DFT results

crystal	symmetry	case	method	G-modulus [GPa]	elastic modulus [GPa]
CaGa2Ge2O8	P-1, triclinic	-	r2SCAN+rVV10	29	76
Mg2SnSiN4	I-42m, tetragonal	-	r2SCAN+rVV10	86	220
ordered GaTe0.25Se0.75	P6_3mc, hexagonal	-	r2SCAN+rVV10	19	47
TiMo4	R-3m, rhombohedral	-	r2SCAN	99	261
ZrTa5C5	C2/m, monoclinic	-	PBEsol	183	453
Sc5Ru	Cmmm	-	r2SCAN	25	67
Sr2Pt3ZnSi4	P-4m2	-	r2SCAN+rVV10	52	136
Ta4NiAl	P4/mcc, tetragonal	-	r2SCAN	117	296
Mg2Zr5O12	P-1, triclinic	-	r2SCAN	76	200
AgZnInTe3	Cc, monoclinic	-	r2SCAN+rVV10	16	44
U2Tc	Cmmm, orthorhombic	-	r2SCAN	44	120
Ni4GaGe3	Pmc21	-	r2SCAN	69	179
ZrCo4Al	F-43m, cubic	spin-paired calculation	r2SCAN	87.4	231
Cu2ZnSiSe3S	Cm, monoclinic	-	r2SCAN+rVV10	33	86
Cu2CdSiTeS3	Pmn21	-	r2SCAN	27	71
CaGe4O9	C2, monoclinic	-	r2SCAN+rVV10	55	144